According to PBEsol, stannite-type Cu2CdSnTe4 has a theoretical widest gap near the Fermi level of 0.358 eV and a theoretical gap between filled and empty levels of 0.000 eV.
Measurements on undoped MgTiO3 (geikielite, R-3) find a band gap of 3.7 eV. According to HISS, Hf incorporated on the Ti sublattice in geikielite (MgTiO3) (25% Hf-doped) has a theoretical widest gap near the Fermi level of 6.183 eV and a theoretical gap between filled and empty levels of 6.183 eV.
Measurements on ZnO (P63mc) find a band gap of 3.4 eV (0 K). According to GW (G₀W₀@r²SCAN), rock-salt ZnO (Fm-3m, no. 225) has a theoretical widest gap near the Fermi level of 2.648 eV and a theoretical gap between filled and empty levels of 2.648 eV.
According to HSE06, K2ScBiTe4 (P2/m) has a theoretical widest gap near the Fermi level of 2.108 eV and a theoretical gap between filled and empty levels of 2.108 eV.